Simulation summary

crystal & symmetry & system & method & result \\
\hline
GaAlPAs & R3m & In_Al, 1/7 substitution & r2SCAN meta-GGA & energy of substitution 0.8 eV \\
TiW & Cmmm & (010) facet, t_film = 9.0 Å & GGA-PBEsol & electronic DOS in a window of about ±0.2 eV centered on the Fermi energy 1.417 states/eV per atom \\
Ba4ZrTiSn2O12 & I4/mmm & - & MACE-MPA-0+D3(BJ) (machine-learned potential) & polycrystalline shear modulus in the Voigt-Reuss-Hill approximation 88.20 GPa; E_Hill 220.6 GPa; highest Γ-point phonon frequency of the simulation cell 733.4 cm^-1; alloy formation enthalpy from the P4/mmm parent compounds Ba2TiSnO6 and Ba2ZrSnO6 -1.541 meV/atom \\
Cd4ZnTe5 & Imm2 & - & MACE-MPA-0 (machine-learned potential) & ΔEf -0.5 eV atom⁻¹ \\